{"formula": "rhombohedral Ba3Pd2Pt7", "sg": "R-3m", "xc": "r2SCAN", "reflectance at a wavelength of 450 nm [%]": 53, "reflectance at a wavelength of 550 nm [%]": 58, "reflectance at a wavelength of 633 nm [%]": 57, "reflectance at a wavelength of 650 nm [%]": 57}
{"formula": "La2HfO5", "sg": "Cmcm", "xc": "r2SCAN", "shear modulus [GPa]": 24.2, "Young's modulus [GPa]": 68.3, "ν": 0.41, "ρ_calc [g/cm3]": 6.34, "bulk modulus B [GPa]": 127, "elastic anisotropy (universal index)": 25}
{"formula": "triclinic C10H12Br10S8", "sg": "P-1", "xc": "r2SCAN+rVV10 shifted to the HSE06 gap", "static index of refraction (electronic only)": 2.19, "high-frequency dielectric constant": 4.80, "index of refraction at 589 nm": 2.48, "long-wavelength birefringence": 0.863, "Δn at 589 nm": 1.233, "direct absorption onset at α = 1 μm⁻¹ [eV]": 2.32}
{"formula": "tetragonal Ba3ClInS4", "sg": "I4/mcm", "xc": "r2SCAN+rVV10 shifted to the HSE06 gap", "direct absorption onset at α = 1 μm⁻¹ [eV]": 4.40, "computed optical absorption onset relative to Eg [eV]": 0.54, "direct absorption onset at α = 10 μm⁻¹ [eV]": 4.55, "absorption coefficient at 589 nm from direct transitions [per μm]": 0.00, "photovoltaic efficiency limit of a 0.5 μm film from direct optical transitions [%]": 0.0}
{"formula": "hexagonal Mn3ScSi2", "sg": "P6/mmm", "xc": "r2SCAN", "net magnetic moment μ [μB/atom]": 0.00}
{"formula": "Ag3BO3", "sg": "R-3c", "xc": "HSE06", "computed bandgap [eV]": 2.21}
{"formula": "orthorhombic Ca5InMg2", "sg": "Pbam", "xc": "r2SCAN", "imaginary part of the interband dielectric function at 3 eV": 3.9, "imaginary part of the interband dielectric function at 5 eV": 3.1}
{"formula": "orthorhombic Ni5Zn", "sg": "Pmmn", "xc": "r2SCAN", "EFG tensor eigenvalue Vzz for Zn [×10²¹ V/m²]": -0.28, "electric field gradient asymmetry η at the zinc nucleus": 0.10, "Zn quadrupolar coupling constant CQ (absolute value) [MHz]": 0.831, "highest nuclear quadrupole resonance frequency of zinc [MHz]": 0.249}
{"formula": "tetragonal Al3LaSc2", "sg": "P4/mmm", "xc": "r2SCAN", "closest Sc–Al contact distance [Å]": 2.92, "closest La–Al contact distance [Å]": 3.30}
{"formula": "hexagonal AsHfZr", "sg": "P-62m", "xc": "r2SCAN", "Hf 5d PDOS at EF (states/eV/Hf atom)": 0.69, "Zr 4d PDOS at EF (states/eV/Zr atom)": 0.51, "As 4s PDOS at EF (states/eV/As atom)": 0.010, "As 4p PDOS at EF (states/eV/As atom)": 0.087}
{"formula": "trigonal Br6CdNaNp", "sg": "P-31c", "xc": "r2SCAN+U", "size of the spin moment per neptunium atom with spin-orbit interaction included [μB]": 3.65, "net μ_spin (SOC) [μB per formula unit]": 3.88}
{"formula": "rhombohedral CuGaNi2Sc4", "sg": "R-3m", "xc": "r2SCAN", "closest Sc–Cu contact distance [Å]": 2.73, "closest Sc–Ni contact distance [Å]": 2.74, "closest Sc–Ga contact distance [Å]": 2.81}
{"formula": "rhombohedral K3Pu3SbSe8", "sg": "R-3m", "xc": "r2SCAN+rVV10", "electron occupation of the 3p subshell per potassium atom": 6.0, "K 3p-band center vs. EF (occupied states) [eV]": -14.03, "electron occupation of the 6d subshell per plutonium atom": 2.1, "electron occupation of the 5f subshell per plutonium atom": 5.2, "Pu 5f-band center vs. EF (occupied states) [eV]": -1.25, "electron occupation of the 5s subshell per antimony atom": 1.9}
{"formula": "triclinic CuF12Os2", "sg": "P-1", "xc": "r2SCAN+rVV10 shifted to the HSE06 gap", "direct absorption onset at α = 1 μm⁻¹ [eV]": 3.42, "computed optical absorption onset relative to Eg [eV]": 0.00, "direct absorption onset at α = 10 μm⁻¹ [eV]": 3.45, "absorption coefficient at 589 nm from direct transitions [per μm]": 0.00, "photovoltaic efficiency limit of a 0.5 μm film from direct optical transitions [%]": 1.6}
{"formula": "orthorhombic Ag2Mg3Zn3", "sg": "Pmmm", "xc": "r2SCAN", "ε′(633 nm)": -27, "imaginary part of the dielectric constant at a wavelength of 633 nm": 25}
{"formula": "orthorhombic Cu3RhSr", "sg": "Cmcm", "xc": "r2SCAN", "net magnetic moment μ [μB/atom]": 0.00}
{"formula": "C8H6BrN3O2", "sg": "P-1", "xc": "r2SCAN+rVV10", "me* at 18° from b [m_e]": 2.1, "electron effective mass at 19° from the normal to the bc plane [m_e]": 5.1}
{"formula": "tetragonal MnFeAs", "sg": "P4/nmm", "xc": "r2SCAN", "mean interband ε″ (800–2500 nm)": 25}
{"formula": "tetragonal Mg8Sn", "sg": "I4/mmm", "case": "119Sn Mössbauer parameters", "xc": "r2SCAN", "Sn isomer shift δ (vs. CaSnO3 or SnO2) [mm/s]": 2.13, "ΔEQ(Sn) [mm/s]": 0.42, "EFG tensor eigenvalue Vzz for Sn [×10²¹ V/m²]": -5.09, "electric field gradient asymmetry η at the tin nucleus": 0.00}
{"formula": "Ba2PdAuSb2", "sg": "P-6m2", "xc": "r2SCAN+rVV10", "total DOS at the Fermi energy calculated with SOC [per eV per atom]": 0.23}
{"formula": "orthorhombic Ag2O5Sr3", "sg": "Immm", "xc": "r2SCAN", "resistivity–mean free path product along the worst axis [×10⁻¹⁶ Ω m²]": 855}
{"formula": "orthorhombic CrFe14Ge", "sg": "Cmmm", "xc": "r2SCAN", "magnetisation μ0M [T]": 2.03, "spin polarisation at the Fermi level [%]": -42}
{"formula": "monoclinic O14P4Sn3", "sg": "P21/c", "xc": "r2SCAN", "conduction-band density-of-states effective mass [m_e]": 7.2, "effective density of states for electrons at T = 300 K [per cm³]": 4.8e+20, "splitting between the lowest and second-lowest conduction bands [eV]": 0.00, "mh* [m_e]": 7.2, "density of states effective mass of holes [m_e]": 7.7, "NV (300 K) [per cm³]": 5.4e+20}
{"formula": "monoclinic Br6RbTi2", "sg": "C2/m", "xc": "r2SCAN+U+rVV10", "average volume of rubidium atoms by Bader partitioning [Å3]": 28.9, "average volume of titanium atoms by Bader partitioning [Å3]": 11.3, "average volume of bromine atoms by Bader partitioning [Å3]": 37.4}